Compound; Symmetry; Method; Result
Sr2Pd3Au4; Fmmm, #69; r2SCAN; "Sr 4d projected DOS at the Fermi level (states/eV per Sr atom) 0.22; Pd 4d projected DOS at the Fermi level (states/eV per Pd atom) 0.34; Au 5d projected DOS at the Fermi level (states/eV per Au atom) 0.058"
NbCoNiB2; I-4m2, #119; r2SCAN; "Nb 4d projected DOS at the Fermi level (states/eV per Nb atom) 0.66; Co 3d projected DOS at the Fermi level (states/eV per Co atom) 0.65; Ni 3d projected DOS at the Fermi level (states/eV per Ni atom) 0.39; B 2p projected DOS at the Fermi level (states/eV per B atom) 0.12"
PtAu8; I4/mmm, #139; r2SCAN; "Pt 5d projected DOS at the Fermi level (states/eV per Pt atom) 0.27; Au 5d projected DOS at the Fermi level (states/eV per Au atom) 0.089"
LaMg2GaN; Cmcm, #63; r2SCAN; "La 5d projected DOS at the Fermi level (states/eV per La atom) 0.26; La 4f projected DOS at the Fermi level (states/eV per La atom) 0.038; Ga 4s projected DOS at the Fermi level (states/eV per Ga atom) 0.026; Ga 4p projected DOS at the Fermi level (states/eV per Ga atom) 0.47; N 2p projected DOS at the Fermi level (states/eV per N atom) 0.035"
Cu3Al; P63/mmc; r2SCAN; "Cu 3d projected DOS at the Fermi level (states/eV per Cu atom) 0.10; Al 3p projected DOS at the Fermi level (states/eV per Al atom) 0.46"
BaLaSi2; Cmcm, #63; r2SCAN; "Ba 5d projected DOS at the Fermi level (states/eV per Ba atom) 0.26; La 5d projected DOS at the Fermi level (states/eV per La atom) 0.30; La 4f projected DOS at the Fermi level (states/eV per La atom) 0.038; Si 3p projected DOS at the Fermi level (states/eV per Si atom) 0.082"
HfZrSb; Pnma, #62; r2SCAN; "Hf 5d projected DOS at the Fermi level (states/eV per Hf atom) 1.17; Zr 4d projected DOS at the Fermi level (states/eV per Zr atom) 0.81; Sb 5s projected DOS at the Fermi level (states/eV per Sb atom) 0.011; Sb 5p projected DOS at the Fermi level (states/eV per Sb atom) 0.094"
Ca2MgSbO6; P2_1/c, #14; r2SCAN; "Ca 3d projected DOS at the Fermi level (states/eV per Ca atom) 0.055; Sb 5s projected DOS at the Fermi level (states/eV per Sb atom) 0.003; Sb 5p projected DOS at the Fermi level (states/eV per Sb atom) 0.005; O 2p projected DOS at the Fermi level (states/eV per O atom) 0.72"